First-principles data

* native oxide of molybdenum, modeled as amorphous MoO3 with 4.1 OH per nm², H2 adsorbed on a full inhibitor layer of acetic acid (bound by AcOH + OH* → C2H3O2* + H2O; 4.1 per nm²), 1.46 nm² of surface per supercell: rev-vdW-DF2//r2SCAN+rVV10 (remark: r2SCAN+rVV10 missed its lab check on layers' densities and losses; one patch of a glass that a learned potential made; the reference surface relaxed to a lower form) molecular adsorption energy (negative if bound) -0.07 eV
* OH-terminated 4H-SiC(0001) (one OH per surface Si atom), methoxo(methyl)bis(methylcyclopentadienyl)hafnium adsorbed, 0.98 nm² of surface per supercell: rev-vdW-DF2//r2SCAN+rVV10 (remark: not checked against measurements; on the hexagonally stacked one of this polytype's two terraces) molecular adsorption energy (negative if bound) -0.70 eV
* bare W-terminated WC(0001), HfCl4 adsorbed on a full inhibitor layer of aniline (bound by aniline → C6H6N* + ½ H2; 3.4 per nm²), 0.88 nm² of surface per supercell: r2SCAN+rVV10 (remark: not checked against measurements; the layer has a lower form) molecular adsorption energy (negative if bound) -0.96 eV
* hydroxylated monoclinic ZrO2(-111), with 4.5 bridging OH per nm², carrying the product of O-H* + Ru(PhEt)(Et-chd) → O-Ru(PhEt)(Et-chd·H)*, H2 adsorbed, 1.33 nm² of surface per supercell: ωB97M-V//r2SCAN+rVV10 (remark: not checked against measurements) molecular adsorption energy (negative if bound) -0.27 eV
* bare Cu(100), bis(ethylcyclopentadienyl)ruthenium adsorbed on a full inhibitor layer of (dimethylamino)trimethylsilane (bound by SiMe3(NMe2) → SiC5H14N* + ½ H2; 2.0 per nm²), less one molecule per cell,, 1.01 nm² cell: rev-vdW-DF2//r2SCAN+rVV10 (remark: not checked against measurements; crowded by its periodic images) molecular adsorption energy (negative if bound) -0.88 eV
* F-terminated TiN(111) (a full F monolayer on the sites of the next N layer), tricarbonyl(2,3-dimethylbutadiene)ruthenium adsorbed, 0.93 nm² of surface per supercell: RPBE//r2SCAN+rVV10 (remark: not checked against measurements) molecular adsorption energy (negative if bound) 0.29 eV
* bare iridium(111), HfCl4 adsorbed on a full inhibitor layer of (dimethylamino)trimethylsilane (bound by SiMe3(NMe2) → SiC5H14N* + ½ H2; 1.9 per nm²), less one molecule per cell,, 1.59 nm² of surface per supercell: r2SCAN+rVV10 (remark: not checked against measurements) molecular adsorption energy (negative if bound) -2.57 eV
* OH-terminated amorphous HfO2 (6.7 OH nm⁻²), tetrakis(dimethylamido)hafnium adsorbed on a full inhibitor layer of (dimethylamino)dimethyl(3,3,3-trifluoropropyl)silane (bound by SiMe2(C2H4CF3)(NMe2) + H* → SiC5H10F3* + C2H7N; 1.7 per nm²), less one molecule per cell,, 1.19 nm² of surface per supercell: r2SCAN+rVV10 (remark: not checked against measurements; one patch of a glass that a learned potential made) molecular adsorption energy (negative if bound) -1.36 eV
* bare ruthenium(0001), (tert-butylimido)tris(dimethylamido)tantalum adsorbed on a full inhibitor layer of butanethiol (bound by BuSH → C4H9S* + ½ H2; 5.7 per nm²), 1.57 nm² of surface per supercell: optB88-vdW//r2SCAN+rVV10 (remark: not checked against measurements) molecular adsorption energy (negative if bound) -0.98 eV
* bare tungsten(110), HfCl4 adsorbed on a full inhibitor layer of FC6H4NH2 (bound by FC6H4NH2 → C6H5NF* + ½ H2; 2.7 per nm²), 1.48 nm² of surface per supercell: rev-vdW-DF2//r2SCAN+rVV10 (remark: not checked against measurements) molecular adsorption energy (negative if bound) -0.47 eV
* dimerized Si(100)-(2×1) surface saturated with one Cl atom per dimer atom, (cyclopentadienyl)tris(dimethylamido)hafnium adsorbed, 1.18 nm² of surface per supercell: r2SCAN+rVV10 (remark: not checked against measurements; an electron probably moves on adsorption) molecular adsorption energy (negative if bound) -0.62 eV
* OH-terminated amorphous SiO2 (4.1 OH nm⁻²), bis(1-dimethylamino-2-propoxo)nickel adsorbed on a full inhibitor layer of (dimethylamino)trimethylsilane (bound by SiMe3(NMe2) + H* → SiC3H9* + C2H7N; 2.8 per nm²), 1.45 nm² of surface per supercell: r2SCAN+rVV10 (remark: not checked against measurements; crowded by its periodic images; one patch of a glass that a learned potential made; the slab has a lower form) molecular adsorption energy (negative if bound) -0.60 eV
* 2×1 reconstruction of the Si0.5Ge0.5 (100) surface terminated with one hydrogen per dimerized atom, Si3H8 adsorbed, 1.22 nm² of surface per supercell: optB88-vdW//r2SCAN+rVV10 (remark: not checked against measurements; one random arrangement of the alloy) molecular adsorption energy (negative if bound) -0.59 eV
* OH-terminated amorphous Al2O3 (7.2 OH nm⁻²), H2 adsorbed on a full inhibitor layer of (dimethylamino)dimethyl(octyl)silane (bound by SiMe2(nOct)(NMe2) + H* → SiC10H23* + C2H7N; 2.7 per nm²), 1.11 nm² of surface per supercell: HSE06-D3(BJ)//r2SCAN+rVV10 (remark: r2SCAN+rVV10 missed its lab check on layers' densities and losses; includes a surface proton's move; one patch of a glass that a learned potential made; the slab has a lower form) molecular adsorption energy (negative if bound) -0.17 eV
* bare tetragonal W2N(001), of the β-Mo2N type, tricarbonyl(trimethylenemethane)ruthenium adsorbed, 1.46 nm² cell: rev-vdW-DF2//r2SCAN+rVV10 (remark: not checked against measurements; its electronic state is in doubt; the adsorbed molecule has a nearly broken bond; the slab has a lower form) molecular adsorption energy (negative if bound) -4.31 eV
* clean (100)-oriented TiC surface, tetrakis(dimethylamido)hafnium adsorbed, 1.21 nm² of surface per supercell: RPBE//r2SCAN+rVV10 (remark: not checked against measurements) molecular adsorption energy (negative if bound) 0.76 eV